Calculated properties

An O atom (bonded to 2 In, 1 Ga and 1 Zn; 2.90 Å from the defect) at interstitial H (charge -1; as a hydroxyl; nearest metals Ga at 2.2 Å, In at 2.5 Å, Zn at 2.6 Å, Ga at 2.7 Å and Ga at 2.8 Å) in amorphous InGaZnO4 (cooled at 3 K/ps) was studied in HSE06 on r²SCAN geometries (remark: such values missed their lab check; a learned potential made the glass; it may ionize in a larger cell; metals trap two of the electrons, and in HSE06 such forms are almost never as stable as charge +1; includes a lasting rearrangement of the glass), where its ¹⁷O C_Q equals 2.63 MHz.